Computed values

LaTaO4(001) with a rock-salt NbN(100) overlayer; r²SCAN+rVV10; shortest nearest-neighbor distance across the interface 2.12 Å; interface dipole (ID) 0.302 eV
YF3(010) with a Pd2B(010) overlayer, lattice match 2; r²SCAN+rVV10; shortest nearest-neighbor distance across the interface 2.45 Å; interface dipole (ID) 0.327 eV
LiRhO2(0001) with a RuO2(101) overlayer; r²SCAN+rVV10; shortest nearest-neighbor distance across the interface 1.84 Å; interface dipole (ID) 2.66 eV
P-6m2 WN(10-12) on R-3m RbErS2(0001); r²SCAN+rVV10; shortest nearest-neighbor distance across the interface 3.48 Å; interface dipole (ID) 2.60 eV
RbLuS2(0001) with a Ta3Al2C(110) overlayer; r²SCAN+rVV10; shortest nearest-neighbor distance across the interface 3.31 Å; interface dipole (ID) 2.68 eV
GaAs(100) with an AlAs(100) overlayer, lattice match 2; r²SCAN+rVV10; shortest nearest-neighbor distance across the interface 2.44 Å; interface dipole (ID) 0.0666 eV
Cmcm ScGe2(010) on Cmce Bi2TeO6(010); r²SCAN+rVV10; shortest nearest-neighbor distance across the interface 2.04 Å; interface dipole (ID) -3.13 eV
Ca2SnO4(101) with a NbB(010) overlayer; r²SCAN+rVV10; shortest nearest-neighbor distance across the interface 2.01 Å; interface dipole (ID) 1.97 eV